With HSE, we obtain for a neutral Li interstitial in Cd3Zn2S3Se2 (space group Imm2) (30-atom cell, from the pure elements) (remark: doubtful: it includes the strain energy of another functional's geometry) a defect formation enthalpy ΔHf of 0.39 eV.
Calculations on the (110) surface of Sr8RhAu2 (space group C2/m) (7.6 Å film) with rev-vdW-DF2 yield an electron work function of 2.80 eV.
Calculations on the Cl3TlZn (001) surface (space group #12) (19.4 Å thick film) with GGA-PBEsol yield a surface energy γ of 0.05 J/m^2.
Calculations on CaCdPd (space group #62) with HSEsol yield a theoretical bandgap energy of 0.00 eV.
Calculations on the Au2SbTe (11-20) surface (space group #166) (4.0 Å thick film) with HSE (remark: doubtful: it includes the strain energy of another functional's geometry) yield a surface energy γ of 0.51 J/m^2.
With HSE, we obtain for Rh substituting for Pd (site 2 of 2) in TiAl3-type Pd3In (space group I4/mmm) (1 in 24) a DOS within ~0.4 eV of EF of 0.370 states/eV per atom.
Calculations on neutral Cu_i in As3Ga3InSb (space group #38) (relative to the pure elements, supercell of 32 atoms) with MACE-MPA-0 (machine-learned potential) yield a defect formation enthalpy ΔHf of 1.29 eV.
Calculations on the LaNNi2Sb (100) surface (space group #63) (3.8 Å thick film) with MGGAC yield an electron work function of 3.12 eV.
Calculations on the CCr2Pd2 (10-11) surface (space group #166) (7.2 Å thick film) with r2SCAN+rVV10 (remark: doubtful: the run may have ended in a false, metastable or unconverged electronic or spin state) yield a magnetic moment per atom of 0.92 Bohr magnetons per atom.
Calculations on Ca3Zr3Te3S2O16 (space group P1) (far pair) with vdW-DF3-opt1 yield a theoretical maximum gap around the Fermi energy of 1.778 eV and a theoretical electronic gap between occupied and empty levels of 1.778 eV.
Calculations on neutral Vac_Ag (next to 2 Ag, 6 Ca and 1 Sr) in Ag2CaSr (space group #51) (32 atoms per supercell) with r2SCAN+D4+SOC yield a DOS within ~0.4 eV of EF of 0.568 states/eV per atom.
Calculations on the Cd2S2Te3Zn3 (11-20) surface (space group #160) (4.2 Å thick film) with HISS yield a theoretical bandgap energy of 3.45 eV.
Calculations on Fe5Ir (space group #123) with GGA-PBEsol yield a cell volume per atom of 11.5 Å³ per atom.
With GGA-PBEsol, we obtain for As4GaIn3 (space group #156) a cell volume per atom of 26.8 Å³ per atom.
With TM, we obtain for GeMoPt2Si2 (space group #26) a DOS within ~0.4 eV of EF of 0.236 states/eV per atom.
Calculations on S_O (site 2 of 2) in barium nickel vanadate (space group #148) (on 1 of 32 sublattice sites) with GGA-PBEsol yield a theoretical maximum gap around the Fermi energy of 0.776 eV and a theoretical electronic gap between occupied and empty levels of 0.776 eV.